Q: What does DFT (r2SCAN) give for the (0001) surface of Hf5Al2C3 in R-3m (ending in Al over Hf and C)?
A: The work function is 4.27 eV.

Q: What does DFT (r2SCAN) give for the (001) surface of Sc7GeS5 in Cmcm (ending in half a plane of S over Sc)?
A: The work function is 3.87 eV.

Q: What does DFT (r2SCAN) give for the (110) surface of TbPdGa2 in Cmcm (ending in Tb over Pd)?
A: The work function is 2.96 eV.

Task: estimate the DFT (r2SCAN) result for the (100) surface of MnV5O12 in C2 (ending in 3 O over O).
Answer: work function 5.02 eV

Task: estimate the r2SCAN+rVV10 result for the (10-14) surface of SrZrAs2 in R-3m (ending in As over SrZr).
Answer: work function 3.86 eV

Q: What does DFT (r2SCAN) give for the (110) surface plane of molybdenum borosilicide T2 phase (top layer half a layer of Mo, then Mo2Si2)?
A: The work function is 4.31 eV.

Q: What does DFT (r2SCAN) give for the (001) surface of MgPdSi in P21/c (ending in half a plane of Pd over Pd)?
A: The work function is 4.24 eV.

Task: estimate the DFT (r2SCAN) result for the (001) surface plane of orthorhombic Sc2Nb3Si4 in Pnma, no. 62 (top layer half a layer of Nb, then 2 Si, Si, Si, Sc2Nb2, Sc2Nb2, Si, Si, 2 Si, 2 Nb and 2 Si).
Answer: work function 4.22 eV